Calculated properties

Calculations on silicon-site germanium (site 5 of 5) in SnSi7C8 (Pmm2, no. 25) (7.14% Ge) with DFT-HSE06 yield a lattice constant a of 3.141 Å, a b-axis length of 6.291 Å, a unit-cell edge length c of 8.904 Å, a ⟨dNN⟩ (dopant site, 4-fold coordination) of 1.976 Å and a ΔV_atom/V_atom of 0.862 %.
With DFT-PBEsol, we obtain for a (010) film of TiPt2 (about 8 Å thick) a lattice constant a of 2.796 Å, a b-axis length of 8.520 Å, a mean distance to the closest neighbouring atom of 2.627 Å and a geometric thickness (center to center of the outermost atoms) of 5.616 Å.
Calculations on the Ti-Ta compound Ti5Ta (P-62m, no. 189) with DFT-PBEsol yield a lattice constant a of 5.016 Å, a unit-cell edge length c of 4.664 Å, a theoretical density of 6.866 g/cc, a mean distance to the closest neighbouring atom of 2.867 Å and a shortest interatomic distance of 2.865 Å.
With DFT-r2SCAN, we obtain for P substituting for Bi in Ga2SbBi (P-4m2) (1 in 8) a lattice constant a of 4.370 Å, a unit-cell edge length c of 6.211 Å, a ⟨dNN⟩ (dopant site, 4-fold coordination) of 2.430 Å and a ΔV_atom/V_atom of -2.850 %.
With DFT-r2SCAN, we obtain for Ga5AlN4P2 (P3) a lattice constant a of 5.874 Å and a unit-cell edge length c of 5.570 Å.
Calculations on As substituting for O (site 1 of 4) in TaVO5 (Pnma) (1 in 20) with DFT-r2SCAN yield a lattice constant a of 12.02 Å, a b-axis length of 5.593 Å, a unit-cell edge length c of 7.087 Å, a ⟨dNN⟩ (dopant site, 2-fold coordination) of 2.465 Å and a ΔV_atom/V_atom of 3.234 %.
With DFT-r2SCAN, we obtain for titanium-site hafnium in Ti-Rh-Cu compound TiRhCu2 (I4/mmm, no. 139) (1 in 9) a lattice constant a of 3.588 Å, a unit-cell edge length c of 8.174 Å, a ⟨dNN⟩ (dopant site, 12-fold coordination) of 2.695 Å and a ΔV_atom/V_atom of 1.046 %.
With DFT-r2SCAN, we obtain for the Ti-V-Au compound Ti5VAu2 (P-4m2, no. 115) a lattice constant a of 5.044 Å and a unit-cell edge length c of 5.030 Å.
Calculations on I substituting for Te (site 2 of 2) in Ge7S3Se2Te2 (P1) (1 in 4) with DFT-PBEsol yield a lattice constant a of 3.951 Å, a b-axis length of 8.853 Å, a unit-cell edge length c of 9.992 Å, a ⟨dNN⟩ (dopant site, 6-fold coordination) of 3.043 Å and a ΔV_atom/V_atom of 0.581 %.
With DFT-r2SCAN, we obtain for the Y-Pt-Ni compound Y3Pt2Ni (P4/mmm, no. 123) a lattice constant a of 3.449 Å.
Calculations on arsenic-site tin (site 6 of 6) in Ga8PAs6Sb (Pm, no. 6) (1 in 12) with DFT-r2SCAN yield a lattice constant a of 7.055 Å, a b-axis length of 4.014 Å, a unit-cell edge length c of 13.47 Å, a ⟨dNN⟩ (dopant site, 4-fold coordination) of 2.572 Å and a ΔV_atom/V_atom of 1.584 %.
With DFT-r2SCAN, we obtain for Sn substituting for Ga (site 2 of 2) in GaAl3As4 (P3m1) (12.5% Sn) a lattice constant a of 4.025 Å, a unit-cell edge length c of 26.37 Å, a ⟨dNN⟩ (dopant site, 4-fold coordination) of 2.626 Å and a ΔV_atom/V_atom of 1.172 %.
Calculations on lanthanum nickel silicide (LaNi4Si) (Cmmm, no. 65) with DFT-r2SCAN yield a lattice constant a of 5.209 Å, a b-axis length of 8.222 Å and a unit-cell edge length c of 3.958 Å.
Calculations on aluminum-site boron (site 1 of 4) in Al7PSb6 (I-4m2, no. 119) (1 in 14) with DFT-r2SCAN yield a lattice constant a of 4.255 Å, a unit-cell edge length c of 41.99 Å, a ⟨dNN⟩ (dopant site, 4-fold coordination) of 2.351 Å and a ΔV_atom/V_atom of -3.143 %.
With DFT-r2SCAN, we obtain for scandium-site hafnium (15-fold site) in scandium nickel phosphide (Sc2Ni12P7) (P-6, no. 174) (1 in 4) a lattice constant a of 8.921 Å, a unit-cell edge length c of 3.571 Å, a ⟨dNN⟩ (dopant site, 15-fold coordination) of 2.866 Å and a ΔV_atom/V_atom of -0.077 %.
With DFT-r2SCAN, we obtain for antimony-site tin in Al3GaSb3As (R3m, no. 160) (16.7% Sn) a lattice constant a of 8.568 Å, a unit-cell edge length c of 10.49 Å, a ⟨dNN⟩ (dopant site, 4-fold coordination) of 2.643 Å and a ΔV_atom/V_atom of 0.185 %.
With DFT-r2SCAN, we obtain for tellurium-site antimony (site 1 of 5) in magnesium cadmium zinc telluride (Mg2Cd2ZnTe5) (Cm, no. 8) (1 in 15) a lattice constant a of 7.850 Å, a b-axis length of 4.537 Å, a unit-cell edge length c of 18.89 Å, a ⟨dNN⟩ (dopant site, 4-fold coordination) of 2.771 Å and a ΔV_atom/V_atom of 0.033 %.
With DFT-r2SCAN, we obtain for scandium-site iron in scandium carbide (Sc4C3) (I-43d, no. 220) (1 in 16) a lattice constant a of 7.186 Å, a ⟨dNN⟩ (dopant site, 3-fold coordination) of 1.910 Å and a ΔV_atom/V_atom of -0.806 %.
With DFT-r2SCAN, we obtain for Au4In3Sb (I4/mmm) a lattice constant a of 5.651 Å and a unit-cell edge length c of 11.50 Å.
Calculations on Si5GeSn4 (C2, no. 5) with DFT-r2SCAN yield a lattice constant a of 5.910 Å, a b-axis length of 29.73 Å and a unit-cell edge length c of 4.176 Å.
Calculations on LaPd4Sn2 (P42/mnm) with DFT-PBEsol yield a lattice constant a of 8.001 Å, a unit-cell edge length c of 4.227 Å, a theoretical density of 9.844 g/cc, a mean distance to the closest neighbouring atom of 2.737 Å and a shortest interatomic distance of 2.662 Å.
With DFT-r2SCAN, we obtain for Rb3OI (P6_3/mmc, no. 194) a lattice constant a of 7.782 Å and a unit-cell edge length c of 6.990 Å.
Calculations on lanthanum-site calcium in lanthanum iron oxide (La3Fe5O12) (Ia-3d, no. 230) (1 in 12) with DFT-r2SCAN yield a lattice constant a of 12.76 Å, a ⟨dNN⟩ (dopant site, 8-fold coordination) of 2.509 Å and a ΔV_atom/V_atom of -0.720 %.
Calculations on the Hf-Ti-Mn compound HfTi3Mn2 (P4/mmm, no. 123) with DFT-r2SCAN yield a lattice constant a of 3.016 Å, a unit-cell edge length c of 10.06 Å, a theoretical density of 7.836 g/cc, a mean distance to the closest neighbouring atom of 2.613 Å and a shortest interatomic distance of 2.511 Å.